Simulation summary

a-InGaZnO4 with a surface OH coverage of 6.9 per nm², reaction O-[C3H9Si]* + MoO2Cl2 → O-MoO2Cl* + [C3H9Si]Cl at a full inhibitor layer of (dimethylamino)trimethylsilane (bound by SiMe3(NMe2) + H* → SiC3H9* + C2H7N; 3.4 per nm²), less one molecule per cell,, supercell area of 1.16 nm² / optB88-vdW//r2SCAN+rVV10 (remark: not checked against measurements; an unconfirmed saddle; one patch of a glass that a learned potential made; other bonds change too; the slab has a lower form) / ΔE‡ relative to the separated reactants 0.49 eV / activation barrier from the adsorbed state 1.86 eV
gas-phase reaction Zr2Br8 → 2 ZrBr4 / rev-vdW-DF2//PBE0-D3(BJ) (remark: not checked against measurements) / dissociation enthalpy (T = 298 K) 19.0 kJ/mol
substrate-free ZrO2 film 6 cation layers thick, cut parallel to the (001) plane of the monoclinic P21/c crystal, per face and per 27 Å² cell: 1 O exchanged, each for 2 Cl / r2SCAN+rVV10 (remark: not checked against measurements; the k-mesh can miss a band edge) / ionization energy averaged over both surfaces 8.40 eV / electron affinity E_vac − EC (avg. of both sides) 4.37 eV / calculated energy band gap (counting any surface states) 4.0 eV
gaseous HfCl3(OSiMe3), name: trichloro(trimethylsiloxo)hafnium / ωB97M-V//ωB97X-D3(BJ) / C 2p character of the orbital vacated on vertical ionization 54 % / O 2p character of the orbital vacated on vertical ionization 19 % / Si 3p character of the orbital vacated on vertical ionization 9 % / H 1s character of the orbital vacated on vertical ionization 6 % / Cl 3p character of the orbital vacated on vertical ionization 4 % / r.m.s. radius of the orbital that loses an electron on vertical ionisation 2.1 Å
RuAl (110) surface, bare before adsorption, with 12.0 × 10¹⁴ N atoms/cm² adsorbed, reaction NH3(g) → N(surface) + 3/2 H2(g), cell area 1.00 nm² / r2SCAN+rVV10 (remark: this method missed its lab check; a rebuilt layer, which a real surface needn't reach; r2SCAN+rVV10's magnetism here may be an artefact) / mean ΔE_rxn from zero up to this coverage 0.42 eV
zinc blende GaN with Nd on 4.17% of the cation sites, stress-free, one quasi-random Ga46Nd2N48 cell / DFT-PBEsol (remark: not checked against measurements) / total energy difference with respect to the wurtzite phase 17.4 meV per formula unit
interstitial O in amorphous In-Ga-Zn oxide (In:Ga:Zn = 1:4:1), at a site where it rests at charge 0 as a peroxide ion, with O bonded to Ga at 1.91 Å, Zn at 1.94 Å, and O bonded to Ga at 1.86 Å, In at 2.26 Å, Fermi level at the conduction band minimum, against ½O2 / DFT-HSE06 (remark: a learned potential made the glass; not checked against measurements, and a related check on crystals missed; one site in one model; includes a lasting rearrangement of the glass) / E_form, charge state 0 1.02 eV
gaseous Br2, name: bromine / ωB97X-D3(BJ) / partial charge per Br atom (Hirshfeld) 0.00 e
α-cristobalite SiO2(101) surface with 4.9 single silanol groups per nm², band of the O-C stretch of CH3 bonded to O (the 2nd highest in wavenumber of 3 such; one mode per cell) at the reacting site after the step O-H* + Hf(OMe)4 → O-Hf(OMe)3* + MeOH, simulation cell of 1.6 nm² / rev-vdW-DF2 (remark: the product may have lower forms) / average length of the stretching bonds 1.422 Å
tetragonal (P42/nmc) ZrO2 with Ge on 12.5% of the cation sites, with the dopants clustered on neighbouring sites, stress-free, Zr28Ge4O64 cell / r2SCAN+rVV10 / effective CN of Ge 4.7 / mean bond length around Ge 1.845 Å / effective CN of Zr 6.5 / mean bond length around Zr 2.141 Å / effective CN of O 2.9 / mean bond length around O 2.081 Å
third transition state in the aqueous cleavage of the Si-O bond of SiF3-OGe(OH)3 (a cluster model of SiGe's oxide) by HF with H3O⁺, 3 further explicit waters, etchant at 1 mol/L, its parts already together, associative path; at this point: H transfer / B3LYP-D4/C-PCM / Si(central)–O(leaving) bond length 1.810 Å / imag. freq. (abs. value) 496 cm-1
clean Si(001)-2×1, band of the Ge-H stretch of GeH bonded to three Si (one mode per cell) at the reacting site after the step PH3(g) → PH2* + H* (at the two atoms of one dimer (bare Si and bare Ge)), 2.4 nm² cell / DFT-PBEsol (remark: the product may have lower forms) / band position (harmonic approximation) 2016 cm-1
RhBr3 + Br channel of gas-phase RhBr4 dissociation / B2GP-PLYP-D3(BJ)//ωB97X-D3(BJ) (remark: not checked against measurements; a ground state's spin is unsure) / bond dissociation energy at 0 K 1.79 eV
wz-Al0.67Sc0.33N with a cation-site Y concentration of 8.33%, (0001) film with εxx = εyy = +1% in the film plane, one Al28Sc16Y4N48 SQS supercell, all dipoles reversed together via the layered hexagonal structure / r2SCAN+rVV10 / switched charge density along c divided by two (Ps) 94.1 μC cm⁻² / mean anion displacement relative to the cations 0.925 Å / path-averaged effective charge of an anion -3.07 e
gas-phase dissociative electron attachment e⁻ + Mo(NtBu) → Mo + NtBu⁻ / CCSD(T)//ωB97X-D3(BJ) (remark: not checked against measurements; some of this molecule's thresholds have a large triples correction; a ground state's spin is unsure; spin-contaminated) / thermochemical threshold Eth(0 K) 3.43 eV
the reaction Al(CH3)Cl* → Al(CH3)* + Cl* on Al-terminated Al3Ta(110) / rev-vdW-DF2 (remark: this method puts whole depositions too far uphill) / ΔE of reaction with adsorbates at infinite separation 0.48 eV